Simulation summary

Within r2SCAN, ScSe4Y3 (No. 65) is found to have a Drude plasma frequency of 5.77 eV, a r.m.s. Fermi speed of 7.41 ×10⁵ m/s, a λ × ρ_0 of 11.5 ×10⁻¹⁶ Ω m², a smallest intraband plasma frequency of 5.75 eV, a largest principal plasma frequency of 5.80 eV and a ρλ along the most favorable axis of 11.4 ×10⁻¹⁶ Ω m². LaUBe26 (F432) was studied in r2SCAN, where its Drude plasma frequency equals 3.14 eV, its r.m.s. Fermi speed equals 4.42 ×10⁵ m/s, its λ × ρ_0 equals 24.4 ×10⁻¹⁶ Ω m² and its current spin polarization equals -41 %. Fe3IrLa4Si4 (No. 115) was studied in r2SCAN, where its Drude plasma frequency equals 1.81 eV, its r.m.s. Fermi speed equals 1.90 ×10⁵ m/s, its λ × ρ_0 equals 31.8 ×10⁻¹⁶ Ω m², its smallest intraband plasma frequency equals 1.70 eV, its largest principal plasma frequency equals 2.03 eV and its ρλ along the most favorable axis equals 26.3 ×10⁻¹⁶ Ω m². GePdSc2 (No. 225) was studied in r2SCAN, where its Drude plasma frequency equals 4.20 eV, its r.m.s. Fermi speed equals 4.98 ×10⁵ m/s and its λ × ρ_0 equals 14.7 ×10⁻¹⁶ Ω m². BaNiN (P4/mmm) was studied in r2SCAN, where its Drude plasma frequency equals 4.24 eV, its r.m.s. Fermi speed equals 5.79 ×10⁵ m/s, its λ × ρ_0 equals 15.9 ×10⁻¹⁶ Ω m², its smallest intraband plasma frequency equals 2.28 eV, its largest principal plasma frequency equals 6.59 eV and its ρλ along the most favorable axis equals 6.44 ×10⁻¹⁶ Ω m². Within r2SCAN+rVV10, AlBa4Bi8 (No. 25) is found to have a Drude plasma frequency of 3.14 eV, a r.m.s. Fermi speed of 5.10 ×10⁵ m/s, a λ × ρ_0 of 30.2 ×10⁻¹⁶ Ω m², a smallest intraband plasma frequency of 1.66 eV, a largest principal plasma frequency of 3.77 eV and a ρλ along the most favorable axis of 23.2 ×10⁻¹⁶ Ω m². Within r2SCAN, Al2Ba3Ge2 (No. 71) is found to have a Drude plasma frequency of 2.05 eV, a r.m.s. Fermi speed of 3.65 ×10⁵ m/s, a λ × ρ_0 of 45.0 ×10⁻¹⁶ Ω m², a smallest intraband plasma frequency of 0.60 eV, a largest principal plasma frequency of 2.88 eV and a ρλ along the most favorable axis of 24.1 ×10⁻¹⁶ Ω m². Cu4Ga4Mg3 (No. 71) was studied in r2SCAN, where its Drude plasma frequency equals 6.01 eV, its r.m.s. Fermi speed equals 8.71 ×10⁵ m/s, its λ × ρ_0 equals 12.7 ×10⁻¹⁶ Ω m², its smallest intraband plasma frequency equals 5.02 eV, its largest principal plasma frequency equals 6.71 eV and its ρλ along the most favorable axis equals 11.1 ×10⁻¹⁶ Ω m².